{"formula": "K5AuSb2", "sg": "R-3m", "xc": "DFT-r2SCAN", "mean atomic volume [Å³ per atom]": 37}
{"formula": "Ni3PdTl8", "sg": "Pm-3m", "xc": "DFT-r2SCAN", "mean atomic volume [Å³ per atom]": 22}
{"formula": "In6N3PAs2", "sg": "P31m", "xc": "DFT-PBEsol", "mean atomic volume [Å³ per atom]": 21}
{"formula": "HfZrMoAu", "sg": "F-43m", "xc": "BEEF-vdW", "mean atomic volume [Å³ per atom]": 19}